Simulation summary

With DFT-PBEsol, we obtain for orthorhombic In₄PSb₃ [Pmm2] (uniaxially strained by +3.6% along [001], zero transverse strain) a mean nearest-neighbour (NN) spacing of 2.721 Å, a minimum first-shell distance around Sb of 2.823 Å and a distance from Sb to its farthest first-shell neighbor of 2.878 Å. With DFT-PBE, we obtain for tetragonal Si₁₀VW₄ [I4/mmm] (+2% (100) biaxial strain, out-of-plane dimension fixed) a mean nearest-neighbour (NN) spacing of 2.626 Å, a minimum first-shell distance around Si of 2.537 Å and a distance from Si to its farthest first-shell neighbor of 2.734 Å. With DFT-PBEsol, we obtain for γ-N₃Nb₄ [I4/mmm] (+3% (001) biaxial strain, out-of-plane dimension fixed) a mean nearest-neighbour (NN) spacing of 2.154 Å, a minimum first-shell distance around Nb of 2.144 Å and a distance from Nb to its farthest first-shell neighbor of 2.245 Å. Calculations on hexagonal HINi [P6₃/mmc] (uniaxially strained by +1.5% along [0001], zero transverse strain) with DFT-PBE yield a mean nearest-neighbour (NN) spacing of 1.940 Å, a minimum first-shell distance around H of 1.639 Å and a distance from H to its farthest first-shell neighbor of 1.639 Å. With DFT-PBEsol, we obtain for Hf2TiN3 [P-3m1] (-4.5% biaxial strain in the (0001) plane, other dimensions held) a mean nearest-neighbour (NN) spacing of 2.124 Å, a minimum first-shell distance around Hf of 2.163 Å and a distance from Hf to its farthest first-shell neighbor of 2.175 Å. With DFT (LDA), we obtain for orthorhombic Mo₂NbNi₁₂Ta [Pmm2] (-2.25% (001) biaxial strain, out-of-plane dimension fixed) a mean nearest-neighbour (NN) spacing of 2.406 Å, a minimum first-shell distance around Ta of 2.426 Å and a distance from Ta to its farthest first-shell neighbor of 2.547 Å. Calculations on rhombohedral C₂Hf₂N₃Ti₃ [R3m] (+2.4% (0001) biaxial strain, out-of-plane dimension fixed) with DFT-PBE yield a mean nearest-neighbour (NN) spacing of 2.225 Å, a minimum first-shell distance around Ti of 2.183 Å and a distance from Ti to its farthest first-shell neighbor of 2.243 Å. With DFT-PBE, we obtain for orthorhombic Hf₂N₄NbTi [Pmn2₁] (+2% (001) biaxial strain, out-of-plane dimension fixed) a mean nearest-neighbour (NN) spacing of 2.217 Å, a minimum first-shell distance around Ti of 2.203 Å and a distance from Ti to its farthest first-shell neighbor of 2.287 Å. With DFT-PBEsol, we obtain for cubic Ga₄PSb₃ [P4̄3m] (+1% (001) biaxial strain, out-of-plane dimension fixed) a mean nearest-neighbour (NN) spacing of 2.517 Å, a minimum first-shell distance around P of 2.443 Å and a distance from P to its farthest first-shell neighbor of 2.443 Å. With DFT-r2SCAN, we obtain for tetragonal LiSbSe₂ [I4₁/amd] (+1.5% (100) biaxial strain, out-of-plane dimension fixed) a mean nearest-neighbour (NN) spacing of 2.829 Å, a minimum first-shell distance around Se of 2.829 Å and a distance from Se to its farthest first-shell neighbor of 2.977 Å. Calculations on a 2D form of MoS₃ (molybdenum(VI) sulfide) (under an in-plane biaxial strain of +1%) with DFT-PBEsol yield a mean nearest-neighbour (NN) spacing of 2.191 Å, a vertical distance between the top and bottom atoms of 6.101 Å, a minimum first-shell distance around S of 2.096 Å and a distance from S to its farthest first-shell neighbor of 2.467 Å. Calculations on cubic AlMn₃Pt₄ [Im3̄m] (in the Ni₄Mn₃Al lattice) with DFT-PBEsol yield a mean nearest-neighbour (NN) spacing of 2.482 Å and an avg. NN distance at the Pt site (8 neighbors) of 2.482 Å. Calculations on orthorhombic Ta₂O₅ (ditantalum pentoxide) [Pbam] (+2.4% (010) biaxial strain, out-of-plane dimension fixed) with DFT (LDA) yield a mean nearest-neighbour (NN) spacing of 1.858 Å, a minimum first-shell distance around Ta of 1.814 Å and a distance from Ta to its farthest first-shell neighbor of 2.019 Å. With DFT-r2SCAN, we obtain for tetragonal Se₃Te [P4/mmm] (uniaxially strained by +1.6% along [001], zero transverse strain) a mean nearest-neighbour (NN) spacing of 2.893 Å, a minimum first-shell distance around Se of 2.893 Å and a distance from Se to its farthest first-shell neighbor of 3.018 Å. Calculations on orthorhombic HfSiO₄ (hafnium(IV) silicate) [Cmmm] (in the TiSiO₄ lattice) with DFT-PBEsol yield a mean nearest-neighbour (NN) spacing of 1.786 Å and an avg. NN distance at the Hf site (6 neighbors) of 1.989 Å. With DFT-PBEsol, we obtain for monoclinic O₆Ti₃V [Pm] (uniaxially strained by +2% along [010], zero transverse strain) a mean nearest-neighbour (NN) spacing of 1.976 Å, a minimum first-shell distance around O of 1.920 Å and a distance from O to its farthest first-shell neighbor of 2.143 Å. With DFT-PBEsol, we obtain for orthorhombic GeN₈Si₂Sn₃ [Imm2] (-2.4% (010) biaxial strain, out-of-plane dimension fixed) a mean nearest-neighbour (NN) spacing of 1.916 Å, a minimum first-shell distance around Si of 1.835 Å and a distance from Si to its farthest first-shell neighbor of 2.007 Å. Calculations on BeY3PS4 [P-43m] (-4.5% biaxial strain in the (001) plane, other dimensions held) with DFT-PBE yield a mean nearest-neighbour (NN) spacing of 2.308 Å, a minimum first-shell distance around S of 1.996 Å and a distance from S to its farthest first-shell neighbor of 1.996 Å. Calculations on GeSi7 [R3] (+1.12% shear strain between [1-100] and [0001]) with DFT-PBEsol yield a mean nearest-neighbour (NN) spacing of 2.353 Å, a minimum first-shell distance around Ge of 2.405 Å and a distance from Ge to its farthest first-shell neighbor of 2.427 Å. Calculations on trigonal AsGa₂P [P3m1] (in the Al₂PAs lattice) with DFT-PBEsol yield a mean nearest-neighbour (NN) spacing of 2.392 Å and an avg. NN distance at the Ga site (4 neighbors) of 2.413 Å. Calculations on trigonal Li₂MnF₆ (lithium hexafluoromanganate(IV)) [P3̄m1] (+2% (0001) biaxial strain, out-of-plane dimension fixed) with DFT-PBEsol yield a mean nearest-neighbour (NN) spacing of 1.864 Å, a minimum first-shell distance around Li of 2.011 Å and a distance from Li to its farthest first-shell neighbor of 2.132 Å. Calculations on monoclinic O₈ScTa₂Y [P2] (+1.6% (001) biaxial strain, out-of-plane dimension fixed) with DFT-PBEsol yield a mean nearest-neighbour (NN) spacing of 1.977 Å, a minimum first-shell distance around Ta of 1.901 Å and a distance from Ta to its farthest first-shell neighbor of 2.183 Å. Calculations on a sheet of HfZrSe4 (+1% biaxial strain in its plane) with DFT-PBE yield a mean nearest-neighbour (NN) spacing of 2.695 Å, a vertical distance between the top and bottom atoms of 3.127 Å, a minimum first-shell distance around Zr of 2.712 Å and a distance from Zr to its farthest first-shell neighbor of 2.715 Å. Calculations on monoclinic CuBr₂ (copper dibromide) [C2/m] (+1.6% (001) biaxial strain, out-of-plane dimension fixed) with r2SCAN+D3(BJ) yield a mean nearest-neighbour (NN) spacing of 2.419 Å, a minimum first-shell distance around Br of 2.419 Å and a distance from Br to its farthest first-shell neighbor of 2.419 Å.